DFT results

1. Mg2YAu2 (space group I4/mmm): HSE06 (remark: doubtful: it includes the strain energy of another functional's geometry) E_form -0.6 eV/atom
2. cubic perovskite BaMoO3 (space group Pm-3m), La-for-Ba substitution, 1/8 substitution: r²SCAN (remark: doubtful) substitution energy -0.2 eV